Within PET-OMat-S (machine-learned potential), BeHgZn₂S₃Se (Cm) is found to have a bulk modulus of 62 GPa.
Within PET-OMat-S (machine-learned potential), ZrPd₆Ga (Amm2) is found to have a bulk modulus of 155 GPa.
Mo₄V₅CrCo₂ (C2/m) was studied in PET-OMat-S (machine-learned potential), where its bulk modulus equals 205 GPa.
Ga₂Al₂NP₃ (Cm) was studied in PET-OMat-S (machine-learned potential), where its bulk modulus equals 91 GPa.